First-principles data

We ran HSE06 on kesterite Cu2ZnGeS4 (I-4) and found that its calculated least direct gap is 1.91 eV. Experimentally, it has an optical gap of 1.85 eV (kesterite, powder, 298 K, direct-transition Tauc plot, synthesized with 5% sulfur excess, diffuse reflectance). When Sr<sub>3</sub>Fe<sub>2</sub>O<sub>5</sub> (Immm) is calculated with r2SCAN+U+rVV10, the calculated least direct gap is 1.76 eV. We ran r2SCAN+rVV10 on P8Cl (C2/m) and found that its calculated least direct gap is 1.15 eV. When (PH<sub>3</sub>I<sub>2</sub>)(PI<sub>2</sub>Cl) (P1) is calculated with HSE06, the calculated least direct gap is 2.66 eV. When KTaSe3 (Pna21) is calculated with HSE06, the calculated least direct gap is 0.18 eV. We ran r2SCAN+rVV10 on PaOClF<sub>2</sub> (Pnma) and found that its calculated least direct gap is 3.05 eV. We ran HSEsol on BiCuTeBr<sub>2</sub> (P-3m1) and found that its calculated least direct gap is 2.19 eV, its calculated band gap with spin-orbit coupling is 1.22 eV, its density is 6.11 g/cm³ and its energy above competing phases is 37 meV/atom. We ran HSE06 on RbLuHf<sub>2</sub>O<sub>6</sub> (P-3m1) and found that its calculated least direct gap is 5.72 eV.